Computed values

When VMo<sub>2</sub> in P-3m1, trigonal is calculated with PET-OMat-S (machine-learned potential) (remark: without LO-TO splitting), the top optical phonon is 249 cm⁻¹.
We ran MACE-MPA-0 (machine-learned potential) on LaIrGa5 in P4/mmm and found that its elastic constant C44 is 57.15 GPa, its Poisson's ratio (Hill average) is 0.234, its longitudinal speed of sound in a polycrystal is 4.403 km/s, its transverse speed of sound in a polycrystal is 2.594 km/s and its elastic Debye temperature is 314.9 K.
When W3Al2Si4 in C2 is calculated with PET-MAD-S 1.6 (machine-learned potential), the energy of formation is -0.30 eV per atom.
When Li6AsO5I in F-43m is calculated with DFT (PBEsol), the volume is 12.0 Å³ per atom.